| formula | space group | functional | r2SCAN band gap without spin-orbit coupling [eV] |
|---|---|---|---|
| CsNb(PO4)2 | C2/m, no. 12 | r²SCAN | 3.19 |